DFT results

Formula & Case & Functional & Remark & Result \\
\hline
a-InGaZnO4 with OH coverage of 6.9 nm⁻² & surface In atom (bonded to 4 O; 4.3 Å below the adsorbate-free surface's top heavy atom) beside the adsorbed product of the step O-H* + O-AlMe(OiPr)* → (O)2Al(OiPr)* + CH4 (earlier: AlMe2(OiPr) monomer binds at O-H and loses Me as CH4), coverage 0.86 per nm² & r2SCAN ΔSCF on r2SCAN+rVV10 geometries & its lab check passed, but had no case like this; one small patch, and a learned potential made the glass; the surface is metastable, as it has a lower form; the product may have lower forms & In 3d5/2 chemical shift referenced to the substrate's own In 3d5/2 line -0.11 eV; initial-state In 3d5/2 chemical shift referenced to the substrate signal -0.15 eV; final-state term of ΔE_B(In 3d5/2) relative to the substrate peak 0.04 eV \\
bare InAs (110) substrate & surface In atom (bonded to H and 3 As; 0.1 Å below the adsorbate-free surface's top heavy atom) beside the adsorbed product of the step H2 → H* + H* (H2 dissociates at a bond to H), coverage 0.64 per nm² & HSE06 ΔSCF on r2SCAN+rVV10 geometries & its lab check passed, but had no case like this; the product may have lower forms & In 3d5/2 chemical shift referenced to the substrate's own In 3d5/2 line -0.17 eV \\
clean (110) surface of tungsten & In atom (in C2H6In; bonded to 2 C, and to 4 W of the surface) of the adsorbed product of the step InMe3 → InMe2* + Me*, coverage 0.88 per nm² & PBEsol ΔSCF on r2SCAN+rVV10 geometries & not checked against measurements; the product may have lower forms & work-function-corrected In 3d5/2 core-level shift relative to In bonded to 3 C in gaseous InMe3 (adsorbate-free surface Φ added) -2.09 eV \\
bare InP(110) & surface In atom (bonded to 3 P, and to O of the adsorbate; 0.5 Å below the adsorbate-free surface's top heavy atom; one of 2 alike) beside intact adsorbed MoO2Cl2, coverage 0.68 per nm² & r2SCAN ΔSCF on r2SCAN+rVV10 geometries & its lab check passed, but had no case like this & In 3d5/2 chemical shift referenced to the substrate's own In 3d5/2 line 0.06 eV; initial-state In 3d5/2 chemical shift referenced to the substrate signal -0.16 eV; final-state term of ΔE_B(In 3d5/2) relative to the substrate peak 0.22 eV \\
OH- and NH-covered beta-phase Si3N4(0001) (6.0 and 6.0 per nm², respectively) & In atom (bonded to 3 C, and to O of the surface) of intact adsorbed InMe3, coverage 0.67 per nm² & PBEsol ΔSCF on r2SCAN+rVV10 geometries & not checked against measurements; the surface is metastable, as it has a lower form & binding-energy shift ΔE_B of the In 3d5/2 peak from In with 3 C neighbours in trimethylindium vapour -1.02 eV \\
Si0.5Ge0.5(100)-(2×1):H with one H per dimer atom & In atom (in C2H6In; bonded to 2 C, and to Si of the surface) of the adsorbed product of the step Si-H* + InMe3 → Si-InMe2* + CH4, coverage 0.82 per nm² & r2SCAN ΔSCF on r2SCAN+rVV10 geometries & not checked against measurements; one random arrangement of the alloy; the product may have lower forms & binding-energy shift ΔE_B of the In 3d5/2 peak from In with 3 C neighbours in trimethylindium vapour -1.35 eV; initial-state part of the In 3d5/2 binding-energy shift relative to In bonded to 3 C in gaseous InMe3 0.74 eV; screening part of the In 3d5/2 shift with respect to In bonded to 3 C in gaseous trimethylindium -2.09 eV \\
bare bixbyite In2O3(111) & surface In atom (bonded to 5 O, and to Cl of the adsorbate; 1.1 Å below the adsorbate-free surface's top heavy atom; one of 3 alike) beside reacted HfCl4 (split into Cl3Hf (on In and O) and Cl (on In)), coverage 0.56 per nm² & HSE06 ΔSCF on r2SCAN+rVV10 geometries & its lab check passed, but had no case like this; other products may be lower & In 3d5/2 chemical shift referenced to the substrate's own In 3d5/2 line 0.47 eV \\
hydroxylated monoclinic HfO2(-111), with 2.3 terminal OH, 2.3 bridging OH and 2.3 H2O per nm² & In atom (in C2H6In; bonded to 2 C, and to 2 O of the surface) of the adsorbed product of the step O-H* + InMe3 → O-InMe2* + CH4, coverage 0.76 per nm² & r2SCAN ΔSCF on r2SCAN+rVV10 geometries & not checked against measurements; the product may have lower forms & binding-energy shift ΔE_B of the In 3d5/2 peak from In with 3 C neighbours in trimethylindium vapour -1.05 eV; initial-state part of the In 3d5/2 binding-energy shift relative to In bonded to 3 C in gaseous InMe3 -0.03 eV; screening part of the In 3d5/2 shift with respect to In bonded to 3 C in gaseous trimethylindium -1.02 eV \\